Calculated properties

1. ZnSiN2 (R3m): PBE+D3 elastic stiffness c13 83.64 GPa, elastic stiffness c33 347.1 GPa, elastic stiffness c44 72.54 GPa
2. indium gallium aluminum antimonide In2GaAlSb4 (P-42m, tetragonal): B3LYP (remark: doubtful: the run may have ended in a false, metastable or unconverged electronic or spin state) calculated lowest direct bandgap 0.416 eV
3. Zn4TeSSe2 (P3m1, trigonal), biaxially strained by -2% in the (0001) plane: r2SCAN calculated E_gap 0.77 eV
4. ordered W0.875Mo0.125 (P-4m2, tetragonal), [110] axis strained uniaxially by -2%: PBEsol E_strain 6.724 meV atom⁻¹, uniaxial tensile stress (negative in compression) -6.583 GPa
5. Ge3Si (P3m1), +3.6% uniaxial strain along [11-20]: PET-OMAD-S (machine-learned potential) cell volume per atom 22.4 Å^3/atom
6. thallium iodide TlI, nanosheet, isotropic in-plane strain of +2%: HSE06@PBE calculated E_gap 3.44 eV
7. simple cubic As: r2SCAN+D4 bulk modulus 88 GPa; vs measured: As (R-3m): bulk modulus 63.1 GPa (298 K)
8. sodium lithium niobium oxide NaLiNb2O6 (R3, rhombohedral), biaxially strained by -2.4% in the (0001) plane: GLLB-SC calculated lowest direct bandgap 5.684 eV